Computed values

We ran r2SCAN with the gap of HSE06, with independent particles on Na2Ti3O7-type Ti3Li2O7 and found that its imaginary part of the film's refractive index at 532 nm is 0.00 and its refractive index n of the film at 532 nm is 2.15. When CaCd7O8 (P-6m2) is calculated with r2SCAN with the gap of HSE06, with independent particles, the imaginary part of the film's refractive index at 532 nm is 0.29 and the refractive index n of the film at 532 nm is 2.29. When chalcopyrite GaAgTe2 is calculated with r2SCAN with the gap of HSE06, with independent particles, the imaginary part of the film's refractive index at 532 nm is 0.89 and the refractive index n of the film at 532 nm is 4.00. We ran r2SCAN with the gap of HSE06, with independent particles on zincospiroffite (Zn2Te3O8) and found that its imaginary part of the film's refractive index at 532 nm is 0.00 and its refractive index n of the film at 532 nm is 2.08. We ran r2SCAN with the gap of HSE06, with independent particles on LiBaBO3 (P21/c) and found that its imaginary part of the film's refractive index at 532 nm is 0.00 and its refractive index n of the film at 532 nm is 1.74. When Ba3Te2O9 (P6_3/mmc) is calculated with r2SCAN with the gap of HSE06, with independent particles, the imaginary part of the film's refractive index at 532 nm is 0.00 and the refractive index n of the film at 532 nm is 1.92. We ran r2SCAN with the gap of HSE06, with independent particles on paraelectric Nb2Bi2SrO9 and found that its imaginary part of the film's refractive index at 532 nm is 0.00 and its refractive index n of the film at 532 nm is 2.41.